DFT results

| Compound | Case | Functional | Nearest surface Ir distance from adsorbate O [Å] |
|---|---|---|---|
| atomic O on the (211) facet of Ir precovered with 1.6 MeCp ligands per square nanometre | surface cell area 1.82 nm² | rev-vdW-DF2 | 1.92 |